At the DFT-HSE06 level, PbCdGeO₄ (space group Pmc2₁, orthorhombic) (remark: doubtful) shows a theoretical minimum direct band gap of 0.333 eV.